According to r2SCAN with hybrid band edges, a film of Ta<sub>0.7</sub>Ca<sub>0.3</sub>O<sub>1.25</sub>N<sub>0.53</sub> on molybdenum disulfide monolayer (remark: a learned potential made the glass; this method failed its lab check) has an electron barrier of 1.425 eV and a hole barrier of 0.685 eV.
At the r2SCAN with HSE06 band edges level, VCoSi/silicon(110) (remark: this method failed its lab check) shows an electron barrier of 0.54 eV and a hole barrier of 0.58 eV.